r²SCAN run on cubic Cu6YO8I (space group Fm-3m) (remark: the magnetic order is undecided) finished: net magnetic moment μ = 0.25 Bohr magnetons per atom
r²SCAN run on skutterudite cobalt triarsenide finished: theoretical density = 6.83 g/cm³, energy above the convex hull of competing phases = -77 meV/atom, cohesive energy Ec = 3.62 eV per atom [expt.: density = 6.5 g/cm³ (skutterudite, natural mineral)]
RPBE run on tetragonal Pd2Mg4La (space group P4_2/mnm) (remark: +0.39 eV on another face) finished: RPBE-calculated ΔE_ads(H) − ΔE_ads(CO) = 0.73 eV
GGA-PBEsol run on Ni8Si (space group I4/mmm) finished: net magnetic moment μ = 0.27 Bohr magnetons per atom
r²SCAN run on monoclinic GaZnLa2C2 (space group Cm) finished: elastic shear modulus = 31 GPa, Young modulus = 81.4 GPa
r²SCAN, from the Fermi surface run on tetragonal Ir3NiSi2 (space group P-4m2) finished: mean plasma frequency = 6.88 eV
evGW0 run on monoclinic ordered Sb2Te1.5Se1.5 (space group Cm) finished: calculated energy band gap = 0.33 eV [expt.: Sb2Te1.5Se1.5 (alloy): optical gap = 0.09 eV (optical properties)]
r²SCAN+rVV10 run on Sr2PtAgSn2 (space group Pmc21) finished: net magnetic moment μ = 0.00 Bohr magnetons per atom
r²SCAN+rVV10 run on tetragonal Hf3Sb (space group I-4) finished: theoretical density = 12.42 g/cm³, energy above the convex hull of competing phases = -47 meV/atom, cohesive energy Ec = 6.17 eV per atom, N(EF) = 0.54 per eV per atom [expt.: density = 12.37 g/cm³ (Fe3P type, X-ray density, X-ray powder diffraction)]
r²SCAN+rVV10 run on tetragonal Ga2Mn (space group P4/mmm) finished: theoretical density = 6.69 g/cm³, energy above the convex hull of competing phases = 25 meV/atom, cohesive energy Ec = 3.34 eV per atom, N(EF) = 0.49 per eV per atom
r²SCAN+rVV10 run on tetragonal AlHg2CuS4 (space group I-4) finished: average volume per atom = 21.5 Å³/atom
r²SCAN+rVV10 run on Cd2InBi5 (space group Cm), (11-2) surface finished: E_surf = 0.46 J/m^2